Calculated properties

| Formula | Symmetry | System | Functional | Remark | Result |
|---|---|---|---|---|---|
| benzotriazole adsorbed on bare monoclinic HfO2(-111) | - | coverage 0.76 per nm², intact | HSE06-D3//r2SCAN+rVV10 | at best metastable, as a reacted form is lower in r2SCAN+rVV10 | adsorption energy (negative if bound) -1.78 eV |
| N3 Ta4 | #139 | Pt-for-Ta substitution, vacancy-ordered rock-salt structure, lowest-energy inequivalent site | optB86b-vdW on r2SCAN geometries | not checked against measurements | solution energy (against bulk Pt and bulk Ta) 2.36 eV |
| amorphous In-Ga oxide (In:Ga = 2:1) | - | O atom (bonded to 2 In and 1 Ga; to 3 In and 1 Ga without the defect; 2.15 Å from the defect) at an O vacancy (charge +2; the missing O was bonded to 2 In and 1 Ga; nearest metals Ga at 2.1 Å, In at 2.3 Å, In at 2.4 Å, In at 3.4 Å and In at 3.6 Å) | HSE06 on r2SCAN geometries | such values missed their lab check; a learned potential made the glass | quadrupole coupling C_Q of ¹⁷O 5.50 MHz |
| CHCCHO/Rh(100) adsorption system | - | - | RPBE//rev-vdW-DF2 | the same calculation in rev-vdW-DF2 missed its lab check on binding energies | harmonic free energy of adsorption at 10 Pa (200 °C) -1.21 eV; harmonic free energy of adsorption at 10 Pa (300 °C) -0.90 eV; harmonic free energy of adsorption at 10 Pa (400 °C) -0.59 eV |
| the aqueous cleavage of the Si-O bond of SiF3-OSi(OH)3 (a cluster model of SiO2) by water (helped by acetic acid) | - | 3 further explicit waters, etchant at 1 mol/L, associative path | ωB97M-V/SMD//B3LYP-D4 | this method missed its lab check | electronic energy of the third intermediate relative to the separated reactants (adduct) -51.9 kJ/mol; electronic energy of the fourth transition state relative to the separated reactants (Si-O breaks) -37.6 kJ/mol; electronic energy of the product complex relative to the separated reactants -45.1 kJ/mol |
| precursor complex in the gas-phase ligand metathesis of GaH2(CH3) with BH3 giving GaH3 and BH2CH3 | - | multiplicity: singlet | ωB97X-D3(BJ) | - | entropy at 298 K and 1 bar relative to the separated reactants -146.7 J/(mol K); Ga-B distance (additional bond between the two reactants) 2.20 Å; Ga-B Mayer bond order (additional bond between the two reactants) 0.35; H-B distance (additional bond between the two reactants) 1.29 Å; H-B Mayer bond order (additional bond between the two reactants) 0.53; total Hirshfeld charge on the first reactant's atoms 0.23 e |
| a-In–Ga–Zn–O with cation ratio In:Ga:Zn = 2:1:2 | - | In atom (bonded to 5 O; 3.11 Å from the defect) at an O vacancy holding one H (charge +1; as H on metal; the missing O was bonded to 2 Ga and 1 Zn; nearest metals Ga at 1.7 Å, Zn at 2.1 Å, Ga at 2.8 Å, Zn at 2.9 Å and In at 3.4 Å) | HSE06 on r2SCAN geometries | such values missed their lab check, which had only other elements; a learned potential made the glass; includes a lasting rearrangement of the glass | quadrupole coupling C_Q of ¹¹⁵In -144 MHz |
| β-ZrF4(100) with one added ZrF4 unit | - | reaction Zr* + 4 F* + 3 SiBr4(g) → ZrFBr3(g) + 3 SiFBr3(g) at the added Zr atom (originally bonded to 6 F), 1.54 nm² cell | HSE06-D3(BJ)//r2SCAN+rVV10 | r2SCAN+rVV10 missed its lab check on which materials etch | overall reaction energy per atom removed 0.76 eV |
| bare Ag(111) slab | - | surface Ag atom (bonded to H and 9 Ag; level with the adsorbate-free surface's top heavy atom; one of 4 alike) beside the adsorbed product of the step H2 → H* + H* (H2 dissociates at a bond to H), adsorbed at a surface density of 0.87 × 10¹⁴ per cm² | PBEsol ΔSCF on r2SCAN+rVV10 geometries | the product may have lower forms | core-level Ag 3d5/2 binding energy (from the Fermi level, calibrated to one measured line) 368.29 eV; core-level Ag 3d5/2 binding-energy shift (relative to the substrate's own line) -0.03 eV |
| interstitial V in amorphous Cu50Zr50 | - | optimized from starting points in the largest free-volume pockets, avg. over sites | PBEsol on r2SCAN geometries | not checked against measurements; a learned potential made the glass | solution energy (against bulk V) 0.91 eV; solution energy at the easiest hop's saddle (against bulk V) 1.56 eV |
| 4H-SiC | P63mc | C on Si's site next to N on C's site, 4H polytype, charge 0, Cs symmetry | HSE06 at r2SCAN's lattice | - | mean distance from C to 3 C neighbours (for the defect's C) 1.567 Å; mean distance from N to 3 Si neighbours (for the defect's N) 1.769 Å |
| silicon at the Σ3 (111) coherent twin boundary with a [1-10] tilt axis in fcc aluminum | - | solute concentration per unit boundary area: 1.21 nm⁻² | DFT-PBEsol | the same calculation in r2SCAN missed its lab check; the solute's site lies off the boundary plane | segregation energy from its most stable site in bulk Al (negative if bound) (most stable site) -0.02 eV |